{"compound": "Al2La2Sn", "space_group": "Cmcm", "method": "r²SCAN", "plasma frequency [eV]": 2.30, "Fermi-surface rms average of v_F [×10⁵ m/s]": 3.75, "product of electrical resistivity ρ and carrier mean free path λ [×10⁻¹⁶ Ω m²]": 36.3, "minimum unscreened plasma frequency [eV]": 0.76, "ω_p,max [eV]": 2.99, "electrical resistivity times electron mean free path (ρ·λ) for transport along the best axis [×10⁻¹⁶ Ω m²]": 21.3}
{"compound": "FeMg2O6Ta", "space_group": "P21/m", "method": "r²SCAN+U", "mean Bader effective charge Q_B of Mg [e]": 1.77, "mean Bader effective charge Q_B of Fe [e]": 1.95, "mean Bader effective charge Q_B of Ta [e]": 3.00, "mean Bader effective charge Q_B of O [e]": -1.41}
{"compound": "MnS5Zn4", "space_group": "P3m1", "method": "r²SCAN", "B/G ratio": 2.43, "longitudinal wave speed c_L [km/s]": 5.38, "shear sound velocity [km/s]": 2.77, "average sound velocity [km/s]": 3.11, "T_Debye [K]": 341, "amorphous limit of the lattice thermal conductivity [W/(m·K)]": 0.83}
{"compound": "CrFeIr", "space_group": "P-6m2", "method": "r²SCAN", "total magnetic moment per atom [μB per atom]": 0.00}
{"compound": "AuSnZnZr", "space_group": "Pmmm", "method": "r²SCAN", "elastic shear modulus [GPa]": 51.9, "Young's modulus [GPa]": 136, "negative ratio of transverse to axial strain": 0.31, "theoretical density [g/cm3]": 10.3, "modulus of hydrostatic compression [GPa]": 116, "universal elastic anisotropy index": 0.18}
{"compound": "SrGeRuO5", "space_group": "C2/c", "method": "r²SCAN", "electron DOS effective mass [m_0]": 1.6, "effective density of states in the conduction band at 300 K [cm^-3]": 5e+19, "separation between the lowest conduction band and the next one of the same spin [eV]": 0.00, "hole effective mass m_h* [m_0]": 5.1, "DOS effective mass m*_DOS (holes) [m_0]": 5.6, "effective density of states for holes at T = 300 K [cm^-3]": 3.3e+20}
{"compound": "Cd2Cs2SSe2", "space_group": "C2/m", "method": "r²SCAN+rVV10 shifted to the HSE06 gap", "long-wavelength refractive index": 2.19, "ε_∞": 4.81, "refractive index at a wavelength of 589 nm": 2.35, "long-wavelength refractive-index anisotropy": 0.067, "Δn(589 nm)": 0.117, "threshold energy for direct absorption of 1 per micrometer [eV]": 2.49}
{"compound": "osmium disilicide (OsSi2)", "space_group": "C2/m", "method": "r²SCAN", "bulk modulus B_0 [GPa]": 219}
{"compound": "B4C3Cu4Y3", "space_group": "I4/mmm", "method": "r²SCAN", "unscreened intraband plasma energy [eV]": 4.28, "lowest of the three principal unscreened plasma energies [eV]": 2.66, "ħω of the lowest plasmon [eV]": 17.52, "opaque-surface solar absorptance α_sol [%]": 48, "fraction of daylight transmitted by a 10-nm-thick film [%]": 36, "bandwidth of hyperbolic dispersion [eV]": 0.00}
{"compound": "LaO11Ta3Zr", "space_group": "C2", "method": "r²SCAN", "mean Bader effective charge Q_B of La [e]": 2.25, "mean Bader effective charge Q_B of Zr [e]": 2.71, "mean Bader effective charge Q_B of Ta [e]": 3.05, "mean Bader effective charge Q_B of O [e]": -1.28}
{"compound": "Fe2Hf3Pd", "space_group": "P4/mmm", "method": "r²SCAN", "ρλ product along the least favorable axis [×10⁻¹⁶ Ω m²]": 14.6, "transport spin polarisation [%]": 51}
{"compound": "Ba2Se4Zr", "space_group": "P21/m", "method": "HSE", "calculated minimum vertical gap between the valence and conduction bands [eV]": 2.76, "calculated electronic band gap E_g with SOC included [eV]": 2.74}